Calculated properties

Formula	Space group	System	Method	Remark	Result
AuPd3Pt	P21/c	Au-197 Mossbauer data	r2SCAN	-	Mössbauer quadrupole splitting of gold -0.12 mm/s; electric field gradient Vzz at Au -1.10 ×10²¹ V/m²; quadrupole asymmetry parameter for gold 0.60
BaIrTeO6	P312	-	r2SCAN	-	rms displacement of Ba along c at 298 K 0.079 Å; √⟨u_⊥c²⟩ of Ba at 298 K 0.102 Å; rms displacement of Ir along c at 298 K 0.080 Å; √⟨u_⊥c²⟩ of Ir at 298 K 0.064 Å; rms displacement of Te along c at 298 K 0.079 Å; √⟨u_⊥c²⟩ of Te at 298 K 0.065 Å
BrCl2Ir	C2/m	Ir-193 Mossbauer data	r2SCAN+rVV10	-	Mössbauer quadrupole splitting of iridium 0.54 mm/s; electric field gradient Vzz at Ir 3.38 ×10²¹ V/m²; quadrupole asymmetry parameter for iridium 0.42
In2Li2S6Si	Cc	holes	HSE06 with spin–orbit coupling	-	maximum PF/τ at 600 K 22 ×10¹⁰ W/(m K² s); maximum PF/τ at 900 K 30 ×10¹⁰ W/(m K² s)
C10H8Cl2HgN2S2	C2/c	-	r2SCAN+rVV10	-	abs(CQ) for Hg 299 MHz; highest ν_NQR(Hg) 151 MHz
Mn2Pd3Au2	C2/m	-	r2SCAN with spin–orbit coupling	-	magnetocrystalline anisotropy energy per unit volume 0.22 MJ/m³; magnetocrystalline energy 0.075 meV per magnetic atom
K3Mo2Cl9	P63/m	-	r2SCAN with spin–orbit coupling	-	magnetocrystalline anisotropy energy per unit volume -0.023 MJ/m³; magnetocrystalline energy -0.026 meV per magnetic atom
Al5IrSc6	Cmmm	-	r2SCAN	-	electric field gradient Vzz at Ir 6.23 ×10²¹ V/m²; quadrupole asymmetry parameter for iridium 0.13; abs(CQ) for Ir 123 MHz; highest ν_NQR(Ir) 61.7 MHz
rhombohedral AlLaO3	-	nitrogen–silicon defect pair (N_O–Si_Al)	HSE06	-	metastable (4+/3+) thermodynamic transition level above the valence band edge 1.46 eV; metastable (4+/3+) thermodynamic transition level below the conduction band edge 4.00 eV; metastable (3+/2+) thermodynamic transition level above the valence band edge 1.17 eV; metastable (3+/2+) thermodynamic transition level below the conduction band edge 4.29 eV; metastable (2+/+) thermodynamic transition level above the valence band edge 1.16 eV; metastable (2+/+) thermodynamic transition level below the conduction band edge 4.30 eV
FeNbTe2	Pmna	-	r2SCAN with spin–orbit coupling	-	magnetocrystalline anisotropy energy per unit volume 0.16 MJ/m³; magnetocrystalline energy 0.093 meV per magnetic atom; anisotropy field Ba 1.5 T; hardness parameter κ 1.73; upper bound on (BH)_max 13 kJ/m³
As4Cr3Rh	P2/m	-	r2SCAN with spin–orbit coupling	-	μ_orb of Rh (spins ∥ [−0.47 0 1]) 0.012 Bohr magnetons; m_orb(Rh) for M ∥ b 0.012 Bohr magnetons
CHf2N4	P-3m1	copper at an interstitial site (Cu_i)	r2SCAN with HSE06 band edges	-	(3+/+) thermodynamic transition level above the valence band edge 0.02 eV; (3+/+) thermodynamic transition level below the conduction band edge 3.52 eV
CoIr3	Pmmm	-	r2SCAN with spin–orbit coupling	-	magnetocrystalline anisotropy energy per unit volume 0.92 MJ/m³; magnetocrystalline energy 0.31 meV per magnetic atom
Ba3O12Sb2SrY2	R3	conduction electrons	HSE06 with spin–orbit coupling	-	maximum PF/τ at 300 K 6.7 ×10¹⁰ W/(m K² s)
Cr2SiV	P42/mmc	-	r2SCAN	-	hydrostatic bulk modulus 127 GPa
Li2S3SeV2	P3m1	-	r2SCAN	-	theoretical lowest direct bandgap 0.26 eV
AgAuZr2	P4mm	Au-197 Mossbauer data	r2SCAN	-	Mössbauer quadrupole splitting of gold -1.90 mm/s; electric field gradient Vzz at Au -17.9 ×10²¹ V/m²; quadrupole asymmetry parameter for gold 0.00
AlFeO6Te	P-31c	-	r2SCAN with spin–orbit coupling	-	orbital magnetic moment of iron with spins along c 0.014 Bohr magnetons; Fe orbital moment for magnetization along [1 −1 0] 0.017 Bohr magnetons
karrooite (MgO5Ti2)	Cmcm	niobium at the titanium position (Nb_Ti), in the growth that favours it most	r2SCAN with HSE06 band edges	further charges may be stable	energy of formation for net charge +1 with the electron chemical potential at the VBM -3.64 eV; energy of formation for net charge 0 with the electron chemical potential at the VBM 0.46 eV
Li(110) on Mo2C(101) (ζ-Fe2N structure)	-	-	r2SCAN+rVV10	-	reversible work per unit area to separate the interface into two free surfaces 2.43 J/m²; Wad (capped at 2γ_metal) 1.10 J/m²; wetting angle 0 degrees
diamond-structured C(110) covered by Au(001)	-	-	r2SCAN+rVV10	this method failed its lab check	wetting angle 54 degrees
F6IrTl	R-3m	-	r2SCAN	-	E_hull 7 meV atom⁻¹
Al2BaTe4	P4/nbm	holes	HSE06 with spin–orbit coupling	-	S (300 K, doping 1e+21 cm⁻³) 45 μV/K
GeS monolayer on a 1T-TaSe2 electrode	-	-	r2SCAN+rVV10	-	change in vacuum level upon adsorption of the 2D material -0.076 eV
kyanite-type Al2GeO5	P-1	Si on Al's site, site 2i at 0.04 0.32 0.3, in the growth that favours it most	r2SCAN with HSE06 band edges	-	midgap formation energy 0.57 eV
amorphous As14Te86	-	-	r2SCAN	-	static relative permittivity εr 26.241
Fe2H3O9P3	P63/m	at 300 K	r2SCAN+U	-	median group speed of heat-carrying modes in the direction of best heat conduction 2.8 km/s; median τ of heat-carrying phonons along the κ_max direction 11 ps
tetragonal TaAs(001) on top of rhombohedral Ge4As2Te7(0001)	-	-	r2SCAN+rVV10 with HSE06 band edges	this method failed a lab check: a barrier's change between two metals on one substrate	n-type Schottky barrier 0.08 eV; p-type Schottky barrier 0.04 eV
IrPtTi2	P4/mmm	Ir-193 Mossbauer data	r2SCAN	-	Mössbauer quadrupole splitting of iridium 0.77 mm/s; electric field gradient Vzz at Ir 5.00 ×10²¹ V/m²; quadrupole asymmetry parameter for iridium 0.00
InSe(0001) (P63/mmc)/rhombohedral Bi2Te3(0001)	-	-	r2SCAN+rVV10 with HSE06 band edges	-	valence band offset Ev(InSe) − Ev(Bi2Te3) -0.32 eV; conduction band offset Ec(InSe) − Ec(Bi2Te3) 0.72 eV
BCaPt4	P6/mmm	-	r2SCAN	-	electric field gradient Vzz at B -0.35 ×10²¹ V/m²; abs(CQ) for B 0.342 MHz; highest ν_NQR(B) 0.171 MHz
Ac2Br5	P21/m	-	r2SCAN+rVV10	-	E_f -2.24 eV atom⁻¹